First-principles data

Calculations on a-Se-Te-As-Ge (27 at.% Te, 14 at.% As and 11 at.% Ge, balance Se) with r²SCAN with HSE06's shift (remark: a learned potential made the glass; this method failed a lab check: Tauc gap, between like materials) yield a calculated Tauc gap of 1.195 eV.
With r²SCAN with HSE06's shift, we obtain for a-SiBYON (21.3 at.% Si, 14.2 at.% B, 6.3 at.% Y, 28.6 at.% O and 29.7 at.% N) (remark: a learned potential made the glass) a calculated Tauc gap of 4.723 eV and a refractive index at 633 nm of 1.844.
Calculations on amorphous Hf88Ta12 oxide with r²SCAN with HSE06's shift (remark: a learned potential made the glass) yield a calculated Tauc gap of 5.011 eV and a refractive index at 633 nm of 2.108.
With r²SCAN with HSE06's shift, we obtain for a-AlHfON (20.6 at.% Al, 17.6 at.% Hf, 53.1 at.% O and 8.7 at.% N) (remark: a learned potential made the glass) a calculated Tauc gap of 4.535 eV and a refractive index at 633 nm of 1.992.
Calculations on a-Te-In-As (20 at.% In and 9 at.% As, balance Te) with r²SCAN with HSE06's shift (remark: a learned potential made the glass; this method failed a lab check: Tauc gap, between like materials) yield a calculated Tauc gap of 0.762 eV.
With r²SCAN with HSE06's shift, we obtain for amorphous Al60Ca40 oxynitride with 32% N (remark: a learned potential made the glass) a calculated Tauc gap of 4.205 eV and a refractive index at 633 nm of 1.858.
Calculations on amorphous tantalum silicon oxide (Si/(Ta+Si) = 0.4) with r²SCAN with HSE06's shift (remark: a learned potential made the glass) yield a calculated Tauc gap of 4.889 eV and a refractive index at 633 nm of 1.854.
Calculations on amorphous hafnium zirconium aluminum oxide (Zr/(Hf+Zr+Al) = 0.28, Al/(Hf+Zr+Al) = 0.24) with r²SCAN with HSE06's shift (remark: a learned potential made the glass) yield a calculated Tauc gap of 5.318 eV and a refractive index at 633 nm of 2.043.